Calculated properties

HSE06-D3(BJ)//r²SCAN+rVV10 with a CCSD(T) cluster correction run on OH-terminated α-cristobalite SiO2(101), 4.9 single SiOH/nm², reaction O-MoCl4* + H2 → O-MoHCl3* + HCl (co-reactant's ligand exchange; following O-H* + MoCl5 → O-MoCl4* + HCl; the grafted Mo is bonded to one O of the surface), periodic surface cell, 1.63 nm² (remark: not checked against measurements) finished: precursor-state adsorption energy before reaction (negative = bound) = -0.09 eV, E_rxn (separated products vs. separated reactants) = 0.66 eV, reaction energy from separated reactants to adsorbed products, before desorption = 0.39 eV, energy needed to release the adsorbed product into the gas phase = 0.27 eV
ωB97M-V//r²SCAN+rVV10 with a CCSD(T) cluster correction run on β-Si3N4(0001) with 6.0 NH2 and 6.0 NH per nm², reaction N-BCl2* + NH3 → N-BCl(NH2)* + HCl (co-reactant's ligand exchange; following N-H* + BCl3 → N-BCl2* + HCl; the grafted B is bonded to one NH of the surface), 1.50 nm² cell (remark: not checked against measurements) finished: precursor-state adsorption energy before reaction (negative = bound) = -0.88 eV, E_rxn (separated products vs. separated reactants) = -0.09 eV, reaction energy from separated reactants to adsorbed products, before desorption = -1.08 eV, energy needed to release the adsorbed product into the gas phase = 0.99 eV
HSE06-D3(BJ)//r²SCAN+rVV10 run on 4H-SiC (000-1) surface with the remaining sites H-covered, reaction N2(g) → N2* (addition to dangling bonds; one N atom bonds to each site) at two neighbouring top atoms (bare C and bare C), periodic surface cell, 0.98 nm² (remark: not checked against measurements) finished: precursor-state adsorption energy before reaction (negative = bound) = -0.15 eV, E(product) − E(separated reactants) = -0.02 eV
HSE06-D3(BJ)//r²SCAN+rVV10 run on bare Si(001)-2×1 surface, reaction SiH3CH3(g) → SiH2CH3* + H* (dissociative adsorption; SiH2CH3 goes to the Ge atom and H to the Si atom) at the two atoms of one dimer (bare Si and bare Ge), periodic surface cell, 2.36 nm² (remark: not checked against measurements) finished: precursor-state adsorption energy before reaction (negative = bound) = -0.77 eV, E(product) − E(separated reactants) = -2.12 eV